Computed values

crystal; symmetry; method; NN Se–O separation [Å]; NN Gd–F separation [Å]
Gd(SeO3)F; P-1; r2SCAN meta-GGA; 1.67; 2.23